Computed values

## MgZnO2 (Pna21)
G₀W₀@r2SCAN (with r2SCAN's spin-orbit coupling added) results
theoretical G0W0+SOC direct–fundamental gap difference: 0.00 eV